Computed values

Calculations on W3Mo3Co4Be2C2 (space group F-43m) with DFT-PBEsol yield a largest site-resolved magnetic moment of 0.59 μ_B, a spontaneous magnetization of 0.20 T, an absolute value of the spin polarization at EF of 19 % and an energy of the lowest non-ferromagnetic order relative to the ferromagnetic state of 15 meV per magnetic atom. With r2SCAN+U, we obtain for Mo3O8 (space group P2/c) a largest site-resolved magnetic moment of 1.59 μ_B, a spontaneous magnetization of 0.00 T and an energy of the lowest non-ferromagnetic order relative to the ferromagnetic state of -23 meV per magnetic atom. With DFT-r2SCAN, we obtain for triclinic CuNiW2 (space group P-1) (remark: the magnetic order is undecided) a largest site-resolved magnetic moment of 0.86 μ_B, a spontaneous magnetization of 0.00 T, an absolute value of the spin polarization at EF of 0.00 % and an energy of the lowest non-ferromagnetic order relative to the ferromagnetic state of 0.0 meV per magnetic atom. With r2SCAN+rVV10, we obtain for MgMnTa2Se6 (space group P1) (remark: the magnetic order is undecided) a largest site-resolved magnetic moment of 4.33 μ_B, a spontaneous magnetization of 0.11 T, an absolute value of the spin polarization at EF of 5 % and an energy of the lowest non-ferromagnetic order relative to the ferromagnetic state of -26 meV per magnetic atom. Calculations on Ca3Ru (space group R-3m) with DFT-r2SCAN (remark: the magnetic order is undecided) yield a largest site-resolved magnetic moment of 0.05 μ_B, a spontaneous magnetization of 0.00 T and an absolute value of the spin polarization at EF of 2 %. With r2SCAN+rVV10, we obtain for rhombohedral MnTe2Ti (space group R-3m) a largest site-resolved magnetic moment of 4.39 μ_B, a spontaneous magnetization of 0.00 T and an energy of the lowest non-ferromagnetic order relative to the ferromagnetic state of -32 meV per magnetic atom. Calculations on hexagonal In2N3Y (space group P63mc) with DFT-r2SCAN (remark: the magnetic order is undecided) yield a largest site-resolved magnetic moment of 0.07 μ_B, a spontaneous magnetization of 0.00 T and an absolute value of the spin polarization at EF of 72 %. With DFT-r2SCAN, we obtain for tetragonal CaFe4Si4Y (space group P4/mmm) a largest site-resolved magnetic moment of 2.47 μ_B, a spontaneous magnetization of 0.69 T, an absolute value of the spin polarization at EF of 33 % and an energy of the lowest non-ferromagnetic order relative to the ferromagnetic state of 13 meV per magnetic atom. Calculations on tetragonal Bi2Ti (space group I4/mcm) with r2SCAN+rVV10 yield a largest site-resolved magnetic moment of 0.73 μ_B, a spontaneous magnetization of 0.00 T, an absolute value of the spin polarization at EF of 0.00 % and an energy of the lowest non-ferromagnetic order relative to the ferromagnetic state of -17.7 meV per magnetic atom. With r2SCAN+U+rVV10, we obtain for Mn2NF3 (space group F-43m) a largest site-resolved magnetic moment of 3.43 μ_B, a spontaneous magnetization of 1.05 T, an absolute value of the spin polarization at EF of 100 % and an energy of the lowest non-ferromagnetic order relative to the ferromagnetic state of 21 meV per magnetic atom. With DFT-r2SCAN, we obtain for MnRhSi (space group P-62m) a largest site-resolved magnetic moment of 3.77 μ_B, a spontaneous magnetization of 1.12 T, an absolute value of the spin polarization at EF of 20 % and an energy of the lowest non-ferromagnetic order relative to the ferromagnetic state of 40.8 meV per magnetic atom. Calculations on cubic Fe4Ga3Ge (space group Im-3m) with revTPSS yield a largest site-resolved magnetic moment of 0.39 μ_B, a spontaneous magnetization of 0.18 T, an absolute value of the spin polarization at EF of 67 % and an energy of the lowest non-ferromagnetic order relative to the ferromagnetic state of 10 meV per magnetic atom. Calculations on tetragonal IrNi (space group P4/mmm) with DFT-r2SCAN yield a largest site-resolved magnetic moment of 0.54 μ_B, a spontaneous magnetization of 0.00 T, an absolute value of the spin polarization at EF of 0.00 % and an energy of the lowest non-ferromagnetic order relative to the ferromagnetic state of -7 meV per magnetic atom. With DFT-r2SCAN, we obtain for UNb3 (space group R-3m) (remark: the magnetic order is undecided) a largest site-resolved magnetic moment of 0.45 μ_B, a spontaneous magnetization of 0.08 T, an absolute value of the spin polarization at EF of 1 % and an energy of the lowest non-ferromagnetic order relative to the ferromagnetic state of 1 meV per magnetic atom. With DFT-r2SCAN, we obtain for orthorhombic FeGaTi (space group Pnma) a largest site-resolved magnetic moment of 2.49 μ_B, a spontaneous magnetization of 0.47 T, an absolute value of the spin polarization at EF of 3 % and an energy of the lowest non-ferromagnetic order relative to the ferromagnetic state of 21.4 meV per magnetic atom. Calculations on monoclinic Au5Mn2Pd5 (space group C2/m) with DFT-r2SCAN yield a largest site-resolved magnetic moment of 4.27 μ_B, a spontaneous magnetization of 0.57 T, an absolute value of the spin polarization at EF of 3 % and an energy of the lowest non-ferromagnetic order relative to the ferromagnetic state of 7 meV per magnetic atom. With DFT-r2SCAN, we obtain for tetragonal Ca2H6Ni (space group I4/mmm) a largest site-resolved magnetic moment of 0.53 μ_B, a spontaneous magnetization of 0.00 T, an absolute value of the spin polarization at EF of 0.00 % and an energy of the lowest non-ferromagnetic order relative to the ferromagnetic state of -23 meV per magnetic atom. With DFT-r2SCAN, we obtain for monoclinic CuSnV2 (space group C2/m) a largest site-resolved magnetic moment of 1.26 μ_B, a spontaneous magnetization of 0.02 T, an absolute value of the spin polarization at EF of 3 % and an energy of the lowest non-ferromagnetic order relative to the ferromagnetic state of -74 meV per magnetic atom. With DFT-r2SCAN, we obtain for tetragonal Al2CoCr (space group P4/mmm) a largest site-resolved magnetic moment of 3.22 μ_B, a spontaneous magnetization of 0.14 T, an absolute value of the spin polarization at EF of 9 % and an energy of the lowest non-ferromagnetic order relative to the ferromagnetic state of -132 meV per magnetic atom. With r2SCAN+U, we obtain for orthorhombic potassium manganate (space group Pnma) (remark: the magnetic order is undecided) a largest site-resolved magnetic moment of 0.81 μ_B, a spontaneous magnetization of 0.10 T and an energy of the lowest non-ferromagnetic order relative to the ferromagnetic state of 0.0 meV per magnetic atom. Calculations on orthorhombic BCo2Fe (space group Pnma) with DFT-r2SCAN yield a largest site-resolved magnetic moment of 2.79 μ_B, a spontaneous magnetization of 1.70 T and an absolute value of the spin polarization at EF of 55 %. Calculations on CmPS3 (space group Pnma) with r2SCAN+rVV10 yield a largest site-resolved magnetic moment of 6.69 μ_B, a spontaneous magnetization of 0.00 T and an energy of the lowest non-ferromagnetic order relative to the ferromagnetic state of -1.1 meV per magnetic atom. With DFT-HSE06, we obtain for LiNbO3-type lead nickelate a largest site-resolved magnetic moment of 1.69 μ_B, a spontaneous magnetization of 0.00 T and an energy of the lowest non-ferromagnetic order relative to the ferromagnetic state of -35 meV per magnetic atom. With r2SCAN+U, we obtain for cubic Cu3O12Os2Ti2 (space group Pn-3) a largest site-resolved magnetic moment of 1.21 μ_B and a spontaneous magnetization of 0.17 T. With DFT-r2SCAN, we obtain for tetragonal Co2Fe3Si2 (space group P-4m2) a largest site-resolved magnetic moment of 2.85 μ_B, a spontaneous magnetization of 1.27 T, an absolute value of the spin polarization at EF of 8 % and an energy of the lowest non-ferromagnetic order relative to the ferromagnetic state of 184 meV per magnetic atom. Calculations on tetragonal La2NbO5 (space group P4/m) with DFT-r2SCAN (remark: the magnetic order is undecided) yield a largest site-resolved magnetic moment of 0.27 μ_B, a spontaneous magnetization of 0.02 T, an absolute value of the spin polarization at EF of 78 % and an energy of the lowest non-ferromagnetic order relative to the ferromagnetic state of -3 meV per magnetic atom. Calculations on triclinic Sc4Si (space group P-1) with DFT-r2SCAN (remark: the magnetic order is undecided) yield a largest site-resolved magnetic moment of 0.40 μ_B, a spontaneous magnetization of 0.00 T, an absolute value of the spin polarization at EF of 0.00 % and an energy of the lowest non-ferromagnetic order relative to the ferromagnetic state of -3 meV per magnetic atom. Calculations on triclinic Ni2S2Te (space group P1) with r2SCAN+rVV10 (remark: the magnetic order is undecided) yield a largest site-resolved magnetic moment of 0.62 μ_B, a spontaneous magnetization of 0.05 T and an absolute value of the spin polarization at EF of 40 %. Calculations on RuV2O7 (space group Pnna) with r2SCAN+rVV10 yield a largest site-resolved magnetic moment of 0.98 μ_B, a spontaneous magnetization of 0.00 T, an absolute value of the spin polarization at EF of 0.00 % and an energy of the lowest non-ferromagnetic order relative to the ferromagnetic state of -46 meV per magnetic atom. Calculations on tetragonal BaFe2S4 (space group P4/nbm) with DFT-r2SCAN (remark: the magnetic order is undecided) yield a largest site-resolved magnetic moment of 3.34 μ_B and a spontaneous magnetization of 0.00 T. Calculations on triclinic NiO5Pd2 (space group P-1) with r2SCAN+U yield a largest site-resolved magnetic moment of 1.64 μ_B, a spontaneous magnetization of 0.00 T and an energy of the lowest non-ferromagnetic order relative to the ferromagnetic state of -7 meV per magnetic atom. Calculations on cubic NbTi2Zr (space group F-43m) with DFT-r2SCAN yield a largest site-resolved magnetic moment of 1.15 μ_B, a spontaneous magnetization of 0.21 T and an absolute value of the spin polarization at EF of 19 %.